At the RPBE level, C on S's site next to Ti on Mo's site in 2H-MoS2 (space group P63/mmc) (2H polytype, at the measured lattice, charge -1, Cs symmetry) shows a mean separation of the defect's carbon atom from 2 neighbouring molybdenum atoms of 2.010 angstrom.